First-principles data

Q: What does Boltzmann equation in PET-MAD, on a structure that the potential relaxed and DFT didn't give for Mg<sub>2</sub>SrAs<sub>2</sub> [P-3m1] (temperature: 300, grain: 50)?
A: The off-diagonal fraction κ<sub>OD</sub>/κ<sub>L</sub> at room temperature (phonon Boltzmann transport, MLFF) is 1 %, the fraction of the scattering of heat-carrying phonons arising from four-phonon (4ph) processes at room temperature in a Boltzmann transport calculation with a machine learning interatomic potential (MLIP) is 8 %, the phonon mean free path at 50% cumulative lattice thermal conductivity at room temperature (BTE, machine-learning potential) is 38.3 nm and the κ<sub>l</sub>,avg (grain size 50 nm, 300 K, MLIP-BTE) is 3.87 W m⁻¹ K⁻¹.

Q: What does r2SCAN+rVV10 give for AlAgSe<sub>2</sub> [P-4m2]?
A: The E<sub>form</sub> is -0.7 eV/atom.